Simulation summary

the gas-phase dissociative electron attachment e⁻ + BMe2Cl → BMe2⁻ + Cl was studied in PBE0-D3(BJ)//ωB97X-D3(BJ) (remark: not checked against measurements), where its thermochemical threshold E_th(0 K) equals 5.39 eV.